Calculated properties

According to PBEsol, the (10-10) surface of PdNi3 (space group #166) (4.4-Å-thick slab) has a magnetic moment of 0.63 Bohr magnetons per atom.
According to HSE06, the (100) surface of RbSrCl2Br (space group #127) (7.6-Å-thick slab) has a VBM depth below vacuum of 7.57 eV.
According to r2SCAN+SOC, Zr4Ti2NbBi (space group #38) has an average DOS within approximately ±0.4 eV of the Fermi level of 1.092 states/eV per atom and an energy of mixing ΔE_mix (reference states: Ti6NbBi and Zr6NbBi, both in space group Amm2) of 7.034 meV per atom.
At the r2SCAN+rVV10 level, a neutral interstitial boron atom (B_i) in ordered Mg0.5Zn0.5Ni2 (space group #216) (24 atoms per supercell, pure elements as reference) shows a formation energy of 0.81 eV.
At the r2SCAN+D3(BJ) level, mercury substituting for gallium (HgGa) in β-GaS (space group #194) (1 out of 16) shows a computed widest DOS gap near the Fermi level EF of 1.512 eV and a computed occupied-unoccupied gap of 0.000 eV. In experiments on undoped GaS (P63/mmc), the band gap is 2.5 eV.
At the r2SCAN level, rubidium substituting for barium (RbBa) (12-fold site) in Ba3SrTa2O9 (space group #164) (with 16.7% rubidium) shows an a-axis lattice constant of 6.003 Å, a lattice parameter c of 7.459 Å, a mean dopant–neighbour distance over the 12 closest atoms of 3.000 Å and a relative change in volume per atom of -0.122 %.
According to r2SCAN, WAl4 (space group #1) has an a-axis lattice constant of 5.201 Å, a unit-cell parameter b of 5.242 Å and a lattice parameter c of 9.224 Å.
At the r2SCAN level, cadmium substituting for vanadium (Cd_V) in wakefieldite (YVO4) (1 out of 6) shows a ΔE_sub of 12.70 eV.
According to LDA, the (110) surface of inverse Heusler Fe2CoSi (space group #216) (7.8-Å-thick slab) has a magnetic moment of 1.28 Bohr magnetons per atom.
At the r2SCAN level, a neutral interstitial boron atom (B_i) in Mg5Pd4In4 (space group #2) (26 atoms/cell) shows a largest host-atom relaxation distance of 0.399 Å.
According to GAM, lanthanum substituting for yttrium (LaY) (8-fold site) in Y3Pd2Ga (space group #123) (1 out of 12) has an average DOS within approximately ±0.4 eV of the Fermi level of 0.741 states/eV per atom.
According to TASK, Ca3SeC3 (space group #187) has a computed energy gap of 2.21 eV.
At the HSE06 level, the (010) surface of VHf3NbC5 (space group #44) (4.5-Å-thick slab) (remark: doubtful) shows an average DOS within approximately ±0.2 eV of the Fermi level of 0.337 states/eV per atom.
At the optB88-vdW level, the neutral nickel vacancy (VNi) (site 1 of 3) in CoPtNi3Al3 (space group #6) (24 atoms per supercell, pure elements as reference) (remark: doubtful: it includes the strain energy of another functional's geometry) shows a formation energy of 0.72 eV.
According to r2SCAN, the (11-20) surface of CaYCu2Ge2 (space group #164) (8.4-Å-thick slab) has a mean nearest-neighbour distance of 2.567 Å, a slab thickness d between the centres of the outermost atoms of 6.277 Å and a minimum nearest-neighbour distance of 2.364 Å.
At the WC level, Fe3Ge (space group #225) shows a computed energy gap of 0.00 eV.
At the LDA level, CeNiAl3Si (space group #8) (remark: doubtful: it includes the strain energy of another functional's geometry) shows a formation energy from the elements of -0.54 eV per atom.
According to PBEsol, the (001) surface of KTcO3 (space group P21/m) (19.6 Å film) has an E_vac − E_CBM of 2.66 eV.
At the LDA level, rhenium substituting for niobium (ReNb) in WNbS4 (space group #187) (1 out of 4) shows an average DOS within approximately ±0.4 eV of the Fermi level of 0.189 states/eV per atom.
According to r2SCAN, rhenium substituting for aluminum (ReAl) in A15 Nb3Al (1 out of 8) has an average DOS within approximately ±0.4 eV of the Fermi level of 1.066 states/eV per atom.
At the vdW-DF-cx level, the (11-20) surface of CaVB4 (space group #191) (9.1-Å-thick slab) (remark: doubtful: it includes the strain energy of another functional's geometry) shows a surface energy σ of 2.45 J/m2.
According to TM, Pt3Ag2 (space group #166) has an average DOS within approximately ±0.2 eV of the Fermi level of 0.822 states/eV per atom.
According to PET-OMat-S (machine-learned potential), La2NiCuO6 (space group R-3) (remark: without LO-TO splitting) has a highest Γ-point phonon frequency of 540 cm⁻¹.
At the HSE06 level, the neutral selenium vacancy (VSe) (site 2 of 2) in ordered ZnS0.25Se0.75 (space group #121) (32 atoms/cell) shows a computed widest DOS gap near the Fermi level EF of 2.441 eV and a computed occupied-unoccupied gap of 2.441 eV.